First-principles data

additional Cl atom in a-Ti35Al15N50, in one cell, at the most stable site, with nearby atoms Al 2.30, Ti 2.59, Ti 2.60, Al 2.77 Å away by r2SCAN (remark: a most stable site has a host atom moved to another place, and a lower one may have been missed; a learned potential made the glass) -> lowest of the three normal-mode frequencies of chlorine in a rigid host 179 1/cm, vibrational wavenumber of Cl in the frozen host (intermediate of three modes) 237 1/cm, ω_max of the three Cl vibrational modes in the frozen-host approximation 296 1/cm